Simulation summary

At the HSE06 on r²SCAN geometries level, an O atom (bonded to 2 Ga and 2 Zn; 2.52 Å from the defect) at an O vacancy holding one H (charge -1; as H on metal; the missing O was bonded to 1 Ga and 3 Zn; nearest metals Zn at 1.5 Å, Zn at 1.6 Å, Zn at 1.8 Å, Zn at 2.0 Å and Zn at 3.3 Å) in amorphous Ga-Zn oxide (Ga:Zn = 1:2) (remark: such values missed their lab check; a learned potential made the glass; metals trap two of the electrons, and in HSE06 such forms are almost never as stable as charge +1) shows a quadrupole coupling C_Q of ¹⁷O of -2.94 MHz. At the r²SCAN with semicore states level, an O atom (bonded to 1 In, 1 Ga and 1 Zn at 1.81 to 2.12 Å) in amorphous InGaZnO4 of low density (5.53 g/cm³) (defect-free, quenched sample 6) (remark: such values missed their lab check; a learned potential made the glass) shows a quadrupole coupling C_Q of ¹⁷O of 4.16 MHz. At the LAK on r²SCAN geometries level, an O atom (bonded to 3 In; 3.91 Å from the defect) at an O vacancy holding two H (charge +2; as one H on metal and a hydroxyl; the missing O was bonded to 3 In; nearest metals In at 2.0 Å, In at 2.2 Å, In at 2.2 Å, Ga at 3.0 Å and Zn at 3.1 Å) in amorphous 4:2:3 indium-gallium-zinc oxide (remark: such values missed their lab check; a learned potential made the glass) shows a quadrupole coupling C_Q of ¹⁷O of 5.79 MHz. According to LAK on r²SCAN geometries, an O atom (bonded to 1 In, 1 Ga and 1 Zn; 3.84 Å from the defect) at interstitial H (charge -1; as a hydroxyl; nearest metals Ga at 2.5 Å, Ga at 2.6 Å, Ga at 2.9 Å, Ga at 3.0 Å and Zn at 3.2 Å) in amorphous 1:2:1 indium-gallium-zinc oxide (remark: such values missed their lab check; a learned potential made the glass; metals trap two of the electrons, and in HSE06 such forms are almost never as stable as charge +1) has a quadrupole coupling C_Q of ¹⁷O of 4.36 MHz. According to r2SCAN, an O atom (bonded to 3 In and 1 Zn at 1.99 to 2.38 Å) in non-crystalline In-Zn oxide of metal composition In:Zn = 1:3 (defect-free quenched configuration #2) (remark: such values missed their lab check; a learned potential made the glass) has a quadrupole coupling C_Q of ¹⁷O of 1.55 MHz and a field-gradient asymmetry η of 0.85. At the LAK on r²SCAN geometries level, an O atom (bonded to 1 Ga and 2 Zn; 3.15 Å from the defect) at interstitial H (charge -1; as H on metal; nearest metals Zn at 1.6 Å, Zn at 1.7 Å, Zn at 2.4 Å, Zn at 2.8 Å and Ga at 3.5 Å) in non-crystalline Ga-Zn oxide of metal composition Ga:Zn = 2:1 (remark: such values missed their lab check; a learned potential made the glass; usually not the lowest form at this charge; includes a lasting rearrangement of the glass) shows a quadrupole coupling C_Q of ¹⁷O of 5.33 MHz. According to r²SCAN with semicore states, an O atom (bonded to 1 In and 3 Zn at 1.95 to 2.12 Å) in amorphous 1:1:4 indium-gallium-zinc oxide (defect-free quenched configuration #3) (remark: such values missed their lab check; a learned potential made the glass) has a quadrupole coupling C_Q of ¹⁷O of 1.48 MHz. At the r2SCAN level, an O atom (bonded to 3 Ga; 2.68 Å from the defect) (the lower in coupling of 2 such) at an O vacancy holding one H (charge -1; as H on metal; the missing O was bonded to 3 Ga; nearest metals Ga at 1.6 Å, Ga at 1.6 Å, Ga at 2.1 Å, Ga at 3.3 Å and Ga at 3.4 Å) in amorphous Ga2O3 (remark: such values missed their lab check; a learned potential made the glass; metals trap two of the electrons, and in HSE06 such forms are almost never as stable as charge +1) shows a quadrupole coupling C_Q of ¹⁷O of 4.57 MHz and a field-gradient asymmetry η of 0.85. According to r²SCAN with semicore states, an O atom (bonded to 1 In and 2 Ga at 1.84 to 2.34 Å) in amorphous In-Ga-Zn oxide (In:Ga:Zn = 2:2:1) (defect-free, quenched sample 1) (remark: such values missed their lab check; a learned potential made the glass) has a quadrupole coupling C_Q of ¹⁷O of 4.53 MHz. According to r2SCAN, an O atom (of a hydroxyl; neighbours In at 2.14 Å (which has 6 O), In at 2.17 Å (6 O); H at 0.968 Å; 0.97 Å from the defect) at interstitial H (charge -1; as a hydroxyl; nearest metals In at 2.7 Å, In at 2.8 Å, In at 2.9 Å, Ga at 2.9 Å and Zn at 3.1 Å) in amorphous 3:1:1 indium-gallium-zinc oxide (remark: such values missed their lab check; a learned potential made the glass; it may ionize in a larger cell; metals trap two of the electrons, and in HSE06 such forms are almost never as stable as charge +1; includes a lasting rearrangement of the glass) has a quadrupole coupling C_Q of ¹⁷O of -6.93 MHz and a field-gradient asymmetry η of 0.79. According to HSE06 on r²SCAN geometries, an O atom (bonded to 1 In and 2 Ga at 1.83 to 2.14 Å) (the 3rd highest in coupling of 3 such) in amorphous In-Ga-Zn oxide (In:Ga:Zn = 1:4:1) (defect-free, quenched sample 2) (remark: such values missed their lab check; a learned potential made the glass) has a quadrupole coupling C_Q of ¹⁷O of 5.25 MHz. At the r²SCAN with semicore states level, an O atom (bonded to 1 In and 3 Zn at 1.93 to 2.22 Å) in non-crystalline In-Zn oxide of metal composition In:Zn = 1:2 (defect-free quenched configuration #1) (remark: such values missed their lab check; a learned potential made the glass) shows a quadrupole coupling C_Q of ¹⁷O of 1.99 MHz. According to HSE06 on r²SCAN geometries, an O atom (bonded to 1 In and 2 Ga; 2.88 Å from the defect) at interstitial H (charge -1; as H on metal; nearest metals Ga at 1.5 Å, In at 3.0 Å, In at 3.0 Å, Ga at 3.1 Å and Ga at 3.2 Å) in non-crystalline In-Ga oxide of metal composition In:Ga = 1:2 (remark: such values missed their lab check; a learned potential made the glass; usually not the lowest form at this charge) has a quadrupole coupling C_Q of ¹⁷O of 4.94 MHz. At the LAK on r²SCAN geometries level, an O atom (bonded to 3 Ga; 2.61 Å from the defect) at an O vacancy holding two H (charge +2; as one H on metal and a hydroxyl; the missing O was bonded to 1 In and 2 Ga; nearest metals In at 2.0 Å, Ga at 2.2 Å, Ga at 2.2 Å, Ga at 3.2 Å and In at 3.3 Å) in amorphous In-Ga oxide (In:Ga = 1:1) (remark: such values missed their lab check; a learned potential made the glass; the structure isn't a minimum in HSE06) shows a quadrupole coupling C_Q of ¹⁷O of 5.43 MHz. According to r2SCAN, an O atom (bonded to 2 In, 1 Ga and 1 Zn at 1.84 to 2.30 Å) in amorphous 2:1:2 indium-gallium-zinc oxide (defect-free quenched configuration #4) (remark: such values missed their lab check; a learned potential made the glass) has a quadrupole coupling C_Q of ¹⁷O of -3.47 MHz and a field-gradient asymmetry η of 0.79. At the LAK on r²SCAN geometries level, an O atom (bonded to 1 Ga and 3 Zn; 2.87 Å from the defect) at an O vacancy holding one H (charge +1; as H on metal; the missing O was bonded to 1 In and 2 Zn; nearest metals Zn at 1.8 Å, Zn at 1.9 Å, In at 2.8 Å, Zn at 2.8 Å and Zn at 3.3 Å) in amorphous 1:1:2 indium-gallium-zinc oxide (remark: such values missed their lab check; a learned potential made the glass) shows a quadrupole coupling C_Q of ¹⁷O of -2.35 MHz. According to LAK on r²SCAN geometries, an O atom (bonded to 2 Ga and 1 Zn; 2.69 Å from the defect) at an O vacancy (charge +2; the missing O was bonded to 2 Ga and 2 Zn; nearest metals Ga at 2.5 Å, Zn at 2.6 Å, Zn at 3.0 Å, Ga at 3.1 Å and Zn at 3.1 Å) in non-crystalline Ga-Zn oxide of metal composition Ga:Zn = 1:1 (remark: such values missed their lab check; a learned potential made the glass) has a quadrupole coupling C_Q of ¹⁷O of 5.64 MHz. At the HSE06 on r²SCAN geometries level, an O atom (bonded to 3 In and 1 Zn; 2.87 Å from the defect) at interstitial H (charge -1; as a hydroxyl; nearest metals In at 2.5 Å, Zn at 2.5 Å, In at 2.6 Å, In at 2.6 Å and Zn at 2.7 Å) in amorphous 2:1:1 indium-gallium-zinc oxide (remark: such values missed their lab check; a learned potential made the glass; metals trap two of the electrons, and in HSE06 such forms are almost never as stable as charge +1) shows a quadrupole coupling C_Q of ¹⁷O of 3.06 MHz. According to LAK on r²SCAN geometries, an O atom (bonded to 3 In and 1 Ga at 1.86 to 2.41 Å) in amorphous 3:2:1 indium-gallium-zinc oxide (defect-free quenched configuration #2) (remark: such values missed their lab check; a learned potential made the glass) has a quadrupole coupling C_Q of ¹⁷O of -2.80 MHz. According to LAK on r²SCAN geometries, an O atom (bonded to 2 In, 1 Ga and 1 Zn; 2.79 Å from the defect) at interstitial H (charge -1; as a hydroxyl; nearest metals Zn at 2.3 Å, Ga at 2.4 Å, Zn at 2.7 Å, In at 2.8 Å and Ga at 2.8 Å) in amorphous 3:1:2 indium-gallium-zinc oxide (remark: such values missed their lab check; a learned potential made the glass; it may ionize in a larger cell; metals trap two of the electrons, and in HSE06 such forms are almost never as stable as charge +1; includes a lasting rearrangement of the glass) has a quadrupole coupling C_Q of ¹⁷O of 3.22 MHz. At the HSE06 on r²SCAN geometries level, an O atom (bonded to 1 In and 2 Ga; 3.12 Å from the defect) at an O vacancy holding one H (charge +1; as H on metal; the missing O was bonded to 1 In and 2 Ga; nearest metals Ga at 1.8 Å, In at 2.2 Å, Ga at 2.9 Å, Ga at 3.4 Å and Ga at 3.6 Å) in amorphous 2:3:1 indium-gallium-zinc oxide (remark: such values missed their lab check; a learned potential made the glass; includes a lasting rearrangement of the glass) shows a quadrupole coupling C_Q of ¹⁷O of 6.63 MHz. At the LAK on r²SCAN geometries level, an O atom (bonded to 1 In, 1 Ga and 1 Zn; 2.60 Å from the defect) at interstitial H (charge -1; as a hydroxyl; nearest metals Zn at 2.4 Å, Ga at 2.5 Å, Zn at 2.6 Å, In at 2.8 Å and In at 3.0 Å) in amorphous 5:1:6 indium-gallium-zinc oxide (remark: such values missed their lab check; a learned potential made the glass; it may ionize in a larger cell; metals trap two of the electrons, and in HSE06 such forms are almost never as stable as charge +1) shows a quadrupole coupling C_Q of ¹⁷O of 3.38 MHz.